Simulation summary

According to HSE06 hybrid DFT, monoclinic MoThTe2O9 in C2/c has a computed direct band gap of 4.45 eV and a computed Eg (with SOC) of 4.37 eV.

At the r2SCAN meta-GGA level, rhombohedral Cu4MgSc3 in R-3m shows an average volume per atom of 16.5 Å3/atom.